Task: estimate the DFT (PBEsol) result for Au substituting for V in C15 TaV2 (Fd-3m) (1 in 16).
Answer: substitutional energy -0.91 eV

Task: estimate the DFT (PBEsol) result for the As<sub>Te</sub> defect in Ag<sub>2</sub>ZnGeTe<sub>4</sub> (I-4) (1 out of 16).
Answer: substitutional energy 0.78 eV

Task: estimate the DFT (PBEsol) result for a vanadium atom occupying an aluminum lattice site (next to 6 Al and 6 Co) in intermetallic Co<sub>2</sub>Al<sub>5</sub> (P6<sub>3</sub>/mmc) (1 out of 20).
Answer: substitutional energy 0.64 eV

Task: estimate the DFT (LDA) result for the Sn<sub>Ga</sub> defect in intermetallic HfPtGa (P-62c) (1 out of 12) (remark: doubtful: it includes the strain energy of another functional's geometry).
Answer: substitutional energy 0.56 eV

Task: estimate the hybrid DFT (HSE06) result for Ca substituting for Ba (9-fold site) in Ba3Hf2O7 (I4/mmm) (1 in 6) (remark: doubtful: it includes the strain energy of another functional's geometry).
Answer: substitutional energy 0.30 eV

Task: estimate the DFT (r2SCAN) result for W substituting for Sn in L12 Ni3Sn (Pm-3m) (1 in 8) (remark: doubtful).
Answer: substitutional energy 0.12 eV

Q: What does r²SCAN+rVV10 give for Cu substituting for Ni in MgTiNi2Sb2 (I-42d) (1 in 8)?
A: The substitutional energy is 1.37 eV.

Task: estimate the rMS-RPBEl result for Hg substituting for Cd (site 3 of 4) in MgCd4Zn3S8 (Pm) (1 in 8) (remark: doubtful: it includes the strain energy of another functional's geometry).
Answer: substitutional energy 1.03 eV